formula	system	method	remark	isotropic As-75 hyperfine coupling of the atom with the most spin (charge state -1) [MHz]
As_Ga centre near the interface of HfO2-capped GaAs(110)	4.9 Å into GaAs from interface 2, lower (110) face of GaAs against HfO2, site bonded to 4 As	HSE06	one site in one model; this method missed its lab check	725.1